Within r2SCAN meta-GGA, rhombohedral ordered Mg$_{0.2}$Zn$_{0.8}$S$_{0.2}$Se$_{0.8}$ (R3m, No. 160) (+1.5% biaxial strain parallel to (10$\bar{1}$0)) is found to have a m$_e$* of 0.15 m_e.
monoclinic C$_6$H$_{11}$F$_6$N$_2$P (P2$_1$/c, No. 14) was studied in DFT-LDA, where its m$_e$* equals 3.62 m_e.
Within DFT-LDA, monoclinic C$_5$H$_5$NO$_3$S (P2$_1$/c, No. 14) (at 6 GPa) is found to have a m$_e$* of 1.59 m_e.
rhombohedral CaZn$_3$Se$_3$Te (R3m, No. 160) was studied in r2SCAN meta-GGA, where its m$_e$* equals 0.16 m_e.
rhombohedral Na$_2$ScInCl$_6$ (R3, No. 146) (+2.25% [1$\bar{1}$00] uniaxial strain) was studied in r2SCAN meta-GGA (remark: doubtful), where its m$_e$* equals 5.36 m_e.
Within vdW-DF2, monoclinic Si$_2$HCl$_5$ (P2$_1$/c, No. 14) (at 0.5 GPa) is found to have a m$_e$* of 2.47 m_e.
Within SCAN, beta-Bi$_2$O$_3$ (biaxially strained by +1% in the (001) plane, cell otherwise fixed) is found to have a m$_e$* of 0.35 m_e.
Within r2SCAN meta-GGA, trigonal Pb$_2$CdBeS$_4$ (P3m1, No. 156) is found to have a m$_e$* of 1.01 m_e.
monoclinic ordered Hg$_{0.2}$Mg$_{0.4}$Zn$_{0.4}$Se$_{0.2}$Te$_{0.8}$ (Cm, No. 8) was studied in DFT (PBEsol) (remark: doubtful: the gap is so narrow that the bands may be inverted), where its m$_e$* equals 0.06 m_e.
Within HSE06 hybrid DFT, monoclinic ZnInSiN$_3$ (Cc, No. 9) is found to have a m$_e$* of 0.26 m_e.
Within r²SCAN+D3(BJ), monoclinic HfS$_2$Br$_2$ (C2/m, No. 12) (remark: doubtful) is found to have a m$_e$* of 1.40 m_e.
Within HISS, La3CuZrS7 (P63) is found to have a m$_e$* of 0.66 m_e.
C8H10P2 (P21/c) was studied in PBEsol+D3(BJ) (remark: doubtful), where its m$_e$* equals 1.87 m_e.
orthorhombic TlVF$_8$ (Amm2, No. 38) (+2% [001] uniaxial strain) was studied in WC, where its m$_e$* equals 0.49 m_e.
monoclinic YGaN$_2$ (C2/m, No. 12) was studied in r2SCAN meta-GGA, where its m$_e$* equals 0.44 m_e.
Within HSE06+D3(BJ), CH4N2O (P21212) (at 0.5 GPa) is found to have a m$_e$* of 1.01 m_e.
Within r2SCAN meta-GGA, trigonal CoC$_6$N$_6$H$_3$ (P$\bar{3}$1m, No. 162) (remark: doubtful) is found to have a m$_e$* of 2.45 m_e.
Within DFT (PBEsol), monoclinic ordered Sr$_{0.75}$Ca$_{0.25}$O$_3$ (C2, No. 5) is found to have a m$_e$* of 1.39 m_e.
Experiment gives unstrained CdTe (F-43m) an electron mass of 0.098 m_e. wurtzite CdTe (P63mc) (+2.4% shear strain between [11-20] and [1-100]) was studied in rSCAN, where its m$_e$* equals 0.09 m_e.
Within r²SCAN+D3(BJ)-ATM, triclinic C$_7$H$_6$BrN$_3$O$_4$S$_2$ (P1, No. 1) (remark: doubtful) is found to have a m$_e$* of 4.30 m_e.
AgScSe2 (P3m1) was studied in HSE06 hybrid DFT, where its m$_e$* equals 0.78 m_e.
alpha-N (Pa$\bar{3}$, No. 205) (-3.6% [110] uniaxial strain, lateral dimensions fixed) was studied in r²SCAN+D3(BJ), where its m$_e$* equals 1.58 m_e.
Within HSE06+D3, MoH3F3 (R3m) (at 12 GPa) is found to have a m$_e$* of 2.42 m_e.
triclinic C$_{18}$H$_{10}$Cl$_2$O$_2$S$_2$ (P$\bar{1}$, No. 2) (-1.2% [100] uniaxial strain) was studied in DFT-LDA (remark: doubtful), where its m$_e$* equals 6.50 m_e.